Within DFT (PBE), Gd1 Zn3 in Pnma, #62 is found to have a bulk modulus of 67 GPa.
As3 Na1 Zn4 in Amm2, #38 was studied in r2SCAN+rVV10, where its bulk modulus equals 41 GPa.